| Compound | Symmetry | Theory | Result |
|---|---|---|---|
| Mg(ClO4)2·4H2O | C2/m, #12 | r2SCAN | ε_∞ (r2SCAN) 2.25 |
| O3-type KCrO2 | - | r²SCANh | energy gap at the r²SCANh level 4.25 eV; ΔE_g (smallest vertical gap minus band gap, r²SCANh) 0.15 eV |
| KYPb | Pnma, #62 | HSE06 | theoretical band gap E_g 1.03 eV |
| LiCoSCl | I212121, #24 | r2SCAN | ρ 2.76 g cm⁻³; cohesive energy 3.71 eV per atom |
| Hf2TeS3 | P3m1 | r2SCAN | ħω_p (minimum over directions) 0.02 eV; maximum plasma frequency over all directions 2.36 eV; √⟨v_F²⟩ 5.30 10⁵ m/s; resistivity–MFP product 84.4 10⁻¹⁶ Ω m²; resistivity times electron mean free path along the axis where the product is smallest 56.3 10⁻¹⁶ Ω m²; spin polarization P of the electric current (P < 0 for minority spin) 0.0 % |
| Ba3WB2O9 | Cm, #8 | r2SCAN | formation energy ΔE_cp relative to the most competing phases 29 meV per atom |
| Na2NiSe2 | Cmc21 | r2SCAN | magnetic moment per atom 0.00 μB per atom |
| K2Cu2GeS4 | C222, #21 | r²SCAN+rVV10 | ρ 3.42 g cm⁻³; cohesive energy 3.69 eV per atom |